{"formula": "VPtSi", "sg": "P6_3/mmc", "xc": "PBEsol", "volume [Å3/atom]": 13}